DFT results

triclinic Sr4ZrN4 in P-1, triclinic, gap: G0W0, wavelength: 589, thickness: 500 by r2SCAN with independent particles and G0W0's gap, at long wavelengths => long-wave refractive index by independent particles 2.34, long-wave birefringence by independent particles 0.060